Computed values

Task: estimate the r2SCAN with a full core hole result for an O atom (neighbours Ga at 1.82 Å (which has 4 O), Ga at 1.85 Å (4 O), In at 2.15 Å (5 O); 3.75 Å from the defect) at an O vacancy (charge +2; the missing O was bonded to 1 In, 1 Ga and 2 Zn; nearest metals Zn at 1.9 Å, Ga at 2.2 Å, In at 2.6 Å, Zn at 2.7 Å and Zn at 3.0 Å) in low-density amorphous InGaZnO4 (4.75 g/cm³) (1 eV smearing, energy calibration from the experimental ZnO peak position) (remark: such values missed their lab check; a learned potential made the glass; includes a lasting rearrangement of the glass).
Answer: 5th peak energy in O K-XANES (of 5 peaks) 547.2 eV